Calculations on BeZnSi2Sb2P2 (C2) with WC (remark: doubtful: it includes the strain energy of another functional's geometry) yield a ΔH_mix relative to BeZnSi2P4 (I-4) and BeZnSi2Sb4 (I-4) of 72.20 meV atom⁻¹.